Computed values

## rhombohedral V7B6S6 (R-3)
PBE results
formation energy per atom: -0.86 eV per atom

## Fe3Se4Br (Pmn21)
r2SCAN+rVV10 results
formation energy per atom: -0.34 eV per atom

## BaTeS3 (Pnma)
PBE results
formation energy per atom: -0.91 eV per atom

## Y2Co12Ni5 (Cm)
PBEsol results
formation energy per atom: -0.13 eV per atom

## TlPt2S3 (P-3m1)
r2SCAN+rVV10 results
formation energy per atom: -0.53 eV per atom

## monoclinic Nb2SiTe4 (P21/c)
PBE results
formation energy per atom: -0.50 eV per atom

## tetragonal GaInCdTe4 (I-4)
HSE06 results
formation energy per atom: -0.49 eV per atom

## tetragonal Mn2YBaO5 (P4/mmm)
r2SCAN results
formation energy per atom: -2.82 eV per atom